{"compound": "(100) AgCl surface", "space_group": "P4_2/mnm", "system": "10.6 Å thick layer", "measured": "AgCl (Fm-3m): electron affinity 3 eV", "method": "HSE", "conduction band minimum below the vacuum level [eV]": 4.28}
{"compound": "InGaPSb", "space_group": "Cm", "system": "neutral missing indium atom (next to 1 P and 3 Sb), 36-atom supercell, referenced to the pure elements", "method": "LDA", "remark": "doubtful: it includes the strain energy of another functional's geometry", "defect formation energy [eV]": 2.32}
{"compound": "WMn2Si", "space_group": "Fm-3m", "system": "(110) surface, 10.1 Å film", "method": "r²SCAN", "remark": "doubtful: it includes the strain energy of another functional's geometry", "γ_surf [J m⁻²]": 2.58}
{"compound": "(100) LaIrGeN surface", "space_group": "P4/nmm", "system": "10.1 Å thick layer", "method": "HSE", "density of electronic states g(E) within roughly 0.2 eV on either side of the Fermi level [states/eV per atom]": 0.257}
{"compound": "Ba2UMnS5O", "space_group": "I4mm", "method": "r²SCAN", "largest local spin magnetic moment μ_spin [Bohr magnetons]": 4.276}
{"compound": "(100) Nb5Fe surface", "space_group": "Cmmm", "system": "4.5 Å thick layer", "method": "GGA-PBEsol", "average nearest-neighbor distance [angstrom]": 2.558, "z_max − z_min of the slab's atomic positions [angstrom]": 2.709, "closest atom–atom distance [angstrom]": 2.336}
{"compound": "ordered InSe0.5S0.5", "space_group": "Imm2", "method": "rVV10", "remark": "without LO-TO splitting", "maximum zone-center phonon frequency (no LO-TO splitting) [1/cm]": 270}
{"compound": "Bi2Sb2SeTe5", "space_group": "C2/m", "system": "neutral Sb-on-Te antisite (next to 3 Bi), 40-atom cell, from the pure elements", "method": "MACE-MPA-0+D3(BJ) (machine-learned potential)", "defect formation energy [eV]": 0.69}
{"compound": "(100) BeZnS2 surface", "space_group": "Pna2_1", "system": "15.5 Å thick layer", "method": "WC", "conduction band minimum below the vacuum level [eV]": 3.13}
{"compound": "MnFe2ZnN", "space_group": "P4/mmm", "system": "Cd substituting for Fe, 1 in 12", "method": "r²SCAN", "remark": "doubtful", "substitution energy [eV]": 2.19}
{"compound": "RhNiAuIn", "space_group": "F-43m", "system": "substitutional cadmium impurity at the gold site, 1/8 substitution", "method": "r²SCAN", "substitution energy [eV]": -0.35}
{"compound": "BaIrNiSi2", "space_group": "I-4m2", "method": "r²SCAN", "unit cell dimension a [angstrom]": 3.964, "lattice constant c [angstrom]": 12.84}